Computed values

Crystal; Symmetry; Case; Theory; Remark; Result
CaAu3Zn3; P63/m; -; HSE12; doubtful; density of states within about 0.4 eV of the Fermi level 0.193 states/eV per atom
Hf2RuRh; Fm-3m; neutral Ru vacancy, 32-atom cell; r2SCAN+SOC; -; density of states within about 0.4 eV of the Fermi level 0.679 states/eV per atom
MgTi₂CrIr₂Al₂; P-4m2; gold replacing iridium (Au_Ir) (14-fold site), 1 of 8 replaced; DFT (PBEsol); -; "density of states within about 0.4 eV of the Fermi level 0.515 states/eV per atom; largest spin moment on one atom 1.064 μB; spin polarisation near the Fermi level -0.70 %"
La₅Ir₂O₁₂; C2/m; neutral vacant oxygen site (Va_O) (site 1 of 4), supercell size: 38 atoms; DFT (PBEsol); doubtful: the average over energy may be far from the value at the Fermi level itself, and can even change the other way; density of states within about 0.4 eV of the Fermi level 0.404 states/eV per atom
Nb₂VMoCr₈; P-4m2; -; MS-PBEl; -; density of states within about 0.4 eV of the Fermi level 1.147 states/eV per atom
MgAg8Sn2; P-1; -; HISS; -; density of states within about 0.4 eV of the Fermi level 0.232 states/eV per atom
CoNiCuSi; F-43m; -; DFT (PBEsol); -; density of states within about 0.4 eV of the Fermi level 0.616 states/eV per atom
LaRhP; I41md; C substituting for P, 1 in 10; DFT (PBEsol); -; density of states within about 0.4 eV of the Fermi level 0.552 states/eV per atom